Computed values

Al4GaN3As2 [P1]
functional: HSE06
density: 4.241 g/cc
nearest-neighbor distance averaged over all atoms: 2.020 Å
unit cell dimension a: 4.890 Å
b: 5.906 Å
c: 5.997 Å
mean Al–neighbor distance (2 nearest neighbors): 1.932 Å

MAX-phase Ti$_{2}$GaC, Ta-on-Ti substitution (TaTi), 1 of 16 replaced
functional: r2SCAN
unit cell dimension a: 3.073 Å
c: 13.35 Å
mean dopant-site bond length (CN = 3): 2.133 Å
change in average atomic volume: 0.264 %

C2 P2 Ti3 V1 [P3m1, no. 156], W-on-vanadium substitution (W$_\text{V}$), 1 of 4 replaced
functional: HSE06
near-Fermi-level density of states (DOS, window half-width ≈ 0.4 eV): 0.272 states/eV per atom

Ga8 S4 Se1 Te3 [P1, no. 1]
functional: B1WC
calculated largest gap near E$_{F}$: 1.699 eV
calculated highest occupied to lowest unoccupied eigenvalue gap: 1.699 eV

Pd5 Sc1 Si1 [P4/mmm, no. 123], In-on-Si substitution (InSi), 1 of 4 replaced
functional: r2SCAN+rVV10
substitution energy E$_{sub}$: 2.0 eV

A15 Mo3Sn [Pm-3n], Pt substituting for Mo, 1 in 24
functional: rev-vdW-DF2
remark: doubtful: it includes the strain energy of another functional's geometry
substitution energy E$_{sub}$: 0.5 eV

Co4 Ge1 Hf2 Si3 [Amm2, no. 38]
functional: SevenNet-l3i5 (machine-learned potential)
formation enthalpy: -0.7 eV/atom

Cu2 Si2 Y1 [Fmmm, no. 69]
functional: r2SCAN
average volume per atom: 16 Å³/atom

Pb3 Se4 Sn2 Te1 [Cm, no. 8], neutral Pb vacancy (VPb) (site 3 of 3), 30 atoms per supercell, pure elements as reference
functional: PBEsol
remark: doubtful
energy of formation: 1.2 eV

Bi2Te3-type In2Te3 [R-3m], Au substituting for In, 12.5% Au
functional: r2SCAN+D3(BJ)
near-Fermi-level density of states (DOS, window half-width ≈ 0.4 eV): 0.363 states/eV per atom

Cu2 Ta1 Ti3 [P4/mmm, no. 123]
functional: HSEsol
remark: doubtful: this method may have relaxed the cell to another structure than the given one
average volume per atom: 15 Å³/atom

Co3 Si1 [Fm$\bar{3}$m, no. 225], Ge-on-Si substitution (GeSi), 1 of 8 replaced
functional: LDA
remark: doubtful: it includes the strain energy of another functional's geometry
substitution energy E$_{sub}$: 0.9 eV

Co1 Ir1 Ti6 [I4/mmm, no. 139], (100) slab, 10.6 Å thick layer
functional: PET-OMat-S (machine-learned potential)
surface energy per unit area: 1.7 J m-2

Ga1 In3 P3 Sb1 [Amm2, no. 38], neutral P on the Ga site (PGa), 32 atoms per supercell, pure elements as reference
functional: PBEsol
energy of formation: 2.0 eV

Al2 Ga1 Ru3 [Cmmm, no. 65], neutral Ga vacancy (VGa), 24 atoms per supercell, pure elements as reference
functional: PBEsol
energy of formation: 3.9 eV

S4 Te1 Zr1 [C2/m, no. 12], 2D form, 1-layer
functional: rVV10
formation enthalpy: -0.8 eV/atom